DFT results

Task: estimate the CHGNet 0.3.0 (machine-learned potential) result for orthorhombic PbSn3Rh2 (space group Fmm2, orthorhombic).
Answer: ΔH_mix relative to RhSn2 (I4/mcm) and RhPb2 (I4/mcm) -35.22 meV per atom